DFT results

compound, symmetry, case, theory, volume [Å³/atom]
YScN2, "C2, monoclinic", -1% biaxial strain in the (010) plane, GGA-PBEsol, 12.6